Computed values

compound  symmetry  theory  remark  direction-averaged hole mass mh (harmonic mean) [m_0]
CaAl2Te4  I422, no. 97  r²SCAN  -  0.510
Ga4NPSbAs  I-4, no. 82  MN15-L  -  0.330
ZnInGaHfN4  Pm, no. 6  optB88-vdW  -  0.274
Rb2K2Sr3CaBi4  Fmm2, no. 42  r²SCAN  doubtful  1.080
CsGeO6I  P312, no. 149  GGA-PBEsol  doubtful  2.777
Hf2Zr2S3Se5  P3m1  DFT-LDA  doubtful: the gap is so narrow that the bands may be inverted  0.242
Ag2Au2SnPbO4  C2, no. 5  r²SCAN  doubtful  0.499
LiHg2BSe4  I-4, no. 82  r²SCAN  doubtful  0.346